Simulation summary

r2SCAN on HSE06 geometries run on α-alumina (R-3c, #167), bismuth atom occupying an aluminum lattice site, charge +1, spin 1/2, about C3 symmetry, nucleus: O with 3 Al at 1.84 to 1.98 Å and 1 Bi at 2.08 Å, 2.08 Å from the atom with the most spin, mean of 3 alike (remark: in a test radical the isotropic part was over 25% off the all-electron value) finished: isotropic ¹⁷O hyperfine coupling a = -75.5 MHz, axial ¹⁷O hyperfine coupling b (A∥ = a + 2b) = -31.3 MHz
DD-PBE0 on HSE06 geometries run on polar orthorhombic HfO2 (Pca21), W on the Hf site (WHf), charge -1, spin 3/2, about C1 symmetry, nucleus: O with 2 Hf at 2.01 to 2.11 Å and 1 W at 2.07 Å, 2.07 Å from the atom with the most spin (remark: the electron may be partly the host's own) finished: isotropic ¹⁷O hyperfine coupling a = -1.94 MHz, axial ¹⁷O hyperfine coupling b (A∥ = a + 2b) = 2.21 MHz, net spin on the atom (in its Voronoi cell) = 0.113 electrons